MgSb2 (P21/m); optB88-vdW; electronic DOS in a window of about ±0.2 eV centered on the Fermi energy: 0.318 states/eV per atom
ordered W0.5Mo0.5Se2 (C2/m); LDA; formation energy from the elements: -0.61 eV atom⁻¹
CaSeS (Cc); LDA; cell parameter a: 8.826 Å; lattice constant b: 4.352 Å; c-axis length: 7.980 Å
B2AsSb (P3m1), (11-20) surface, 3.6 Å film; PBE; ⟨d_NN⟩: 2.034 Å; distance between the top and bottom atomic planes of the slab: 2.294 Å; separation of the closest pair of atoms: 1.979 Å
Al2PAs (R3m), (11-20) surface, 9.9 Å film; PET-OMAD-S+D3(BJ) (machine-learned potential); specific surface energy: 1.15 J/m²
alpha-lithium aluminum oxide(11-20) (R-3m), 5.7 Å thick; PBEsol; E_vac − E_CBM: 2.54 eV
Sr2CaF6 (P-3m1), (11-20) surface, 5.9 Å film; PBEsol; E_vac − E_CBM: 0.67 eV
W3MoB8 (P3m1); PET-OMat-S (machine-learned potential); formation energy from the elements: -0.35 eV atom⁻¹
palladium silicide (Pd2Si) (P31m), Zn_Si (site 2 of 2), 1 of 9 replaced; r2SCAN; electronic DOS in a window of about ±0.4 eV centered on the Fermi energy: 0.284 states/eV per atom
Co3Pt5GeSi7 (Pm); MACE-MPA-0 (machine-learned potential); formation energy from the elements: -0.60 eV atom⁻¹
galena (lead(II) sulfide) (Fm-3m), S_Pb^×, calculated in a cell of 32 atoms; PBEsol; mean outward relaxation of the nearest neighbours around the defect: 0.022 Å; maximum host-atom displacement Δr_max: 0.298 Å
Al3PAs2(100) (I-4m2), 5.9 Å thick; HSE06@PBE; E_vac − E_CBM: 4.90 eV
Zr2Ti3N5 (C2/m), neutral Zr-on-Ti antisite (site 1 of 2), 30-atom cell, from the pure elements; PBEsol; ΔE_f: 0.14 eV
AgCuNiSn (F-43m); LDA; electronic DOS in a window of about ±0.2 eV centered on the Fermi energy: 0.412 states/eV per atom; ⟨v_F⟩: 8.074 10⁵ m/s
fluorite-type cobalt disilicide(111) (Fm-3m), 9.2 Å thick; PBE (remark: doubtful: it includes the strain energy of another functional's geometry); specific surface energy: 1.50 J/m²
CoPt, (110) film, about 11 Å thick, with Si for the outermost Pt; PBEsol; ⟨d_NN⟩: 2.498 Å; thickness d from the bottommost to the topmost atom: 9.131 Å; distance from a substituent to the closest unsubstituted atom of the slab: 2.406 Å
InGa2N3 (Cm), neutral Cu interstitial, 24-atom cell; PBEsol; maximum host-atom displacement Δr_max: 0.113 Å
ordered Si0.5Ge0.25Sn0.25(11-20) (R3m), 8.2 Å thick hydrogen-passivated film; r2SCAN; E_vac − E_CBM: 3.40 eV
zinc-blende magnesia; PBE0; calculated energy gap: 5.92 eV [observed: MgO (phase not stated): band gap = 7.8 eV (bulk value, approximate)]
L10 NiFe (P4/mmm), (101) surface, 12.3 Å film; PBE; ⟨d_NN⟩: 2.486 Å; distance between the top and bottom atomic planes of the slab: 10.23 Å; separation of the closest pair of atoms: 2.475 Å
ordered Ga0.5Al0.5N (Cm), Vac_Al^× (site 3 of 3), calculated in a cell of 24 atoms; PBEsol (remark: doubtful: the moment doesn't fit the electron count, so bands are partly filled on this k-mesh); calculated largest gap near E_F: 2.357 eV; calculated energy gap between occupied and unoccupied states: 0.000 eV
HfTiPtSe6 (P3m1), Pt_Ti^×, calculated in a cell of 36 atoms; PBE+D3(BJ); electronic DOS in a window of about ±0.4 eV centered on the Fermi energy: 0.232 states/eV per atom
alpha-Ti (P63/mmc), (0001) surface, 20.9 Å film; PBEsol; electronic DOS in a window of about ±0.2 eV centered on the Fermi energy: 1.324 states/eV per atom
Sb3GaSe4Te2 (Cm), sheet, 1 layer; r²SCAN+D3(BJ); energy of cleavage: 0.32 J/m²